Calculated properties

AlGa2 (I4/mmm), on the lattice of InGa2 by r2SCAN -> density of states within about 0.2 eV of the Fermi energy 0.400 states/eV per atom
vanadium aluminium carbide MAX phase (P63/mmc), +2.25% biaxial strain parallel to (10-10) by PBEsol -> density of states within about 0.2 eV of the Fermi energy 0.588 states/eV per atom, E_strain 14.04 meV/atom, mean biaxial stress (tension positive) 8.377 GPa